First-principles data

PtPdGeSi (space group Pmn21), (100) surface, 3.6 Å film
functional: DFT (PBE)
average DOS within approximately ±0.2 eV of the Fermi level: 0.550 states/eV per atom

MgAg (space group R-3m), (10-10)-oriented surface, 5.2 Å film
functional: DFT-LDA
remark: doubtful
average DOS within approximately ±0.2 eV of the Fermi level: 0.431 states/eV per atom

B20 nickel monosilicide, (001)-oriented surface, 8.9 Å film
functional: vdW-DF-C09
average DOS within approximately ±0.2 eV of the Fermi level: 0.312 states/eV per atom

BaCa5 (space group C2/m), (010)-oriented surface, 12.0 Å film
functional: DFT (PBE)
average DOS within approximately ±0.2 eV of the Fermi level: 1.424 states/eV per atom

TiVSi4 (space group Amm2)
functional: DFT (PBE)
average DOS within approximately ±0.2 eV of the Fermi level: 0.524 states/eV per atom

ZrN (zirconium(III) nitride) (space group P6_3/mmc), (10-10)-oriented surface, 8.3 Å film
functional: DFT (PBEsol)
average DOS within approximately ±0.2 eV of the Fermi level: 0.387 states/eV per atom

Ni3Al2Sb2 (space group Cm), (010)-oriented surface, 7.9 Å film
functional: r2SCAN meta-GGA
average DOS within approximately ±0.2 eV of the Fermi level: 0.427 states/eV per atom

CrAu3 (space group Pm-3m)
functional: DFT (PBEsol)
average DOS within approximately ±0.2 eV of the Fermi level: 0.480 states/eV per atom
mean Fermi velocity ⟨vF⟩: 4.808 10⁵ m/s
spin polarization near the Fermi level: 5.36 %
maximum atom-resolved spin moment: 3.721 μ_B
Hill shear modulus: 31.37 GPa
polycrystalline Young's modulus (Hill): 88.63 GPa

TiSi2 (titanium disilicide), (001)-oriented film, about 8 Å thick, with Hf for the outermost Ti
functional: DFT (PBEsol)
average DOS within approximately ±0.2 eV of the Fermi level: 0.535 states/eV per atom

Fe5Co (space group Cmmm), (010) surface, 17.9 Å film
functional: BLYP
average DOS within approximately ±0.2 eV of the Fermi level: 0.730 states/eV per atom
spin polarization near the Fermi level: -0.52 %
maximum atom-resolved spin moment: 2.638 μ_B

MnCoAs (space group P4/nmm), (100)-oriented surface, 9.0 Å film
functional: DFT (PBEsol)
remark: doubtful
average DOS within approximately ±0.2 eV of the Fermi level: 0.599 states/eV per atom
spin polarization near the Fermi level: -5.66 %

Ru2ZnGe (space group P4/mmm), (110)-oriented surface, 8.4 Å film
functional: DFT (PBEsol)
average DOS within approximately ±0.2 eV of the Fermi level: 1.224 states/eV per atom

NiSi2P3 (space group Imm2), (010)-oriented surface, 11.1 Å film
functional: optB86b-vdW
average DOS within approximately ±0.2 eV of the Fermi level: 0.434 states/eV per atom

TiC (titanium(IV) carbide), (001)-oriented film, about 11 Å thick
functional: revPBE
average DOS within approximately ±0.2 eV of the Fermi level: 0.157 states/eV per atom

NiAs-type titanium monosulphide, (10-10)-oriented surface, 11.3 Å film
functional: PBE+rVV10L
average DOS within approximately ±0.2 eV of the Fermi level: 0.880 states/eV per atom

LiSr2Ge3 (space group Pnnm), (010)-oriented surface, 5.9 Å film
functional: DFT (PBE)
average DOS within approximately ±0.2 eV of the Fermi level: 0.167 states/eV per atom

TaWS4 (space group Cm), ultrathin sheet, 4 layers
functional: r2SCAN+D3(BJ)-ATM
average DOS within approximately ±0.2 eV of the Fermi level: 0.350 states/eV per atom

alpha-TiPt
functional: PW91
average DOS within approximately ±0.2 eV of the Fermi level: 0.982 states/eV per atom
mean Fermi velocity ⟨vF⟩: 3.436 10⁵ m/s

Ba2InBi (space group Amm2)
functional: DFT (PBE)
average DOS within approximately ±0.2 eV of the Fermi level: 0.641 states/eV per atom
mean Fermi velocity ⟨vF⟩: 3.075 10⁵ m/s

B1 hafnium(IV) carbide, (001)-oriented surface, 18.6 Å film
functional: DFT (PBE)
average DOS within approximately ±0.2 eV of the Fermi level: 0.126 states/eV per atom

Ga2Ta3 (space group P4/mbm), (100)-oriented surface, 10.2 Å film
functional: DFT (PBEsol)
average DOS within approximately ±0.2 eV of the Fermi level: 0.664 states/eV per atom

Li3Ga2 (space group R-3m), (0001)-oriented surface, 4.6 Å film
functional: DFT (PBE)
average DOS within approximately ±0.2 eV of the Fermi level: 0.549 states/eV per atom

PtBi2 (platinum dibismuthide) (space group I4/mmm), (100)-oriented surface, 5.1 Å film
functional: DFT (PBE)
average DOS within approximately ±0.2 eV of the Fermi level: 0.554 states/eV per atom

NaTl (sodium thallide) (space group Fd-3m), (001)-oriented surface, 15.0 Å film
functional: DFT (PBEsol)
remark: doubtful
average DOS within approximately ±0.2 eV of the Fermi level: 0.471 states/eV per atom

orthorhombic molybdenum hemicarbide, (010)-oriented surface, 9.1 Å film
functional: DFT (PBE)
average DOS within approximately ±0.2 eV of the Fermi level: 0.718 states/eV per atom

CrMo3C2N2 (space group P-3m1)
functional: DFT-LDA
remark: doubtful
average DOS within approximately ±0.2 eV of the Fermi level: 0.395 states/eV per atom

CoFe (space group Cmmm), (100) surface, 4.2 Å film
functional: DFT (PBEsol)
average DOS within approximately ±0.2 eV of the Fermi level: 1.482 states/eV per atom
spin polarization near the Fermi level: -69.47 %
maximum atom-resolved spin moment: 2.932 μ_B

W5Mo (space group Cmmm)
functional: DFT-LDA
average DOS within approximately ±0.2 eV of the Fermi level: 0.508 states/eV per atom

SrAlSi (space group P-6m2)
functional: WC
average DOS within approximately ±0.2 eV of the Fermi level: 0.427 states/eV per atom
mean Fermi velocity ⟨vF⟩: 5.734 10⁵ m/s

HfTiC (space group R3m)
functional: DFT (PBEsol)
average DOS within approximately ±0.2 eV of the Fermi level: 0.577 states/eV per atom
mean Fermi velocity ⟨vF⟩: 3.255 10⁵ m/s

face-centered cubic elemental lithium, (110)-oriented surface, 6.1 Å film
functional: r2SCAN meta-GGA
average DOS within approximately ±0.2 eV of the Fermi level: 0.533 states/eV per atom

Ta (elemental tantalum) (space group Im-3m), (110)-oriented surface, 7.0 Å film
functional: DFT (PBEsol)
average DOS within approximately ±0.2 eV of the Fermi level: 1.308 states/eV per atom